Within HSE06, a Si vacancy near the interface of SiO2 on 4H-SiC(11-20) (in 4H-SiC, 5.3 Å from interface 2, site coordinated by 4 C) (remark: one site in one model; this method missed its lab check) is found to have a vertical level above valence band of 4H-SiC (charge -2 to -3) of 3.20 eV, a relaxation energy after the vertical transition (charge -2 to -3) of 0.35 eV, a vertical level above valence band of 4H-SiC (charge -3 to -2) of 2.50 eV, a relaxation energy after the vertical transition (charge -3 to -2) of 0.35 eV and a mass-weighted displacement ΔQ between the charge states (-2/-3) of 0.9 amu^½ Å.